Ru (bulk) (P63/mmc), etch reaction Ru(s) + 2 HCOOH(g) → Ru(HCOO)2(g) + H2(g); RPBE//r2SCAN+rVV10 (remark: only r2SCAN+rVV10 has a lab check's verdict); energy change of the overall reaction per etched atom 3.28 eV
α-cristobalite SiO2(101) with 4.9 Si-CH3 per nm², etch step (*O)3Si(CH3) + HF(g) → (*O)3SiF + CH4(g) (HF replacing CH3), surface unit cell of 1.63 nm²; transition-state theory on r2SCAN+rVV10 (remark: this method missed its lab check on barriers); log10 of the gas-surface reaction rate per open site in s⁻¹ at 1 Torr and 25 °C, gas phase as the initial state -21.6; log10 of the gas-surface reaction rate per open site in s⁻¹ at 1 Torr and 250 °C, gas phase as the initial state -11.3; log10 of the gas-surface reaction rate per open site in s⁻¹ at 1 Torr and 600 °C, gas phase as the initial state -5.8; log10 of the unimolecular rate constant in s⁻¹ at 25 °C, adsorbed state to transition state -19.2; log10 of the unimolecular rate constant in s⁻¹ at 250 °C, adsorbed state to transition state -5.9; log10 of the unimolecular rate constant in s⁻¹ at 600 °C, adsorbed state to transition state 1.1